Simulation summary

When ZrScN in P-6m2, hexagonal is calculated with r²SCAN+rVV10, the ΔHf is -1.43 eV per atom. When PbCu2WO6 in Pbca is calculated with r²SCAN+U, the ΔHf is -1.46 eV per atom. We ran r2SCAN on Ag2SiO3 in Cmc21 and found that its ΔHf is -1.55 eV per atom. We ran r²SCANh on BiTaO4 in Pnna and found that its ΔHf is -2.42 eV per atom. When GaSc2GeO2 in P-4m2, tetragonal is calculated with PBEsol, the ΔHf is -2.15 eV per atom. We ran HSE06+D3 on TiNbO5H in Pnma, orthorhombic and found that its ΔHf is -2.53 eV per atom. We ran HSE06 on TiScO3 in Cc, monoclinic and found that its ΔHf is -3.38 eV per atom. When Al2SeO6 in Pnnm is calculated with r2SCAN, the ΔHf is -2.08 eV per atom. We ran HSE06+D3 on Sn3S5 in R3m, rhombohedral and found that its ΔHf is -0.47 eV per atom. We ran r2SCAN on Ga2HgTe2 in P-6m2, hexagonal and found that its ΔHf is -0.32 eV per atom. When gallium(III) nitride in P63mc, hexagonal is calculated with r2SCAN, the ΔHf is -0.15 eV per atom. When Zr3TiO8 in I-42m is calculated with HSE06, the ΔHf is -3.47 eV per atom.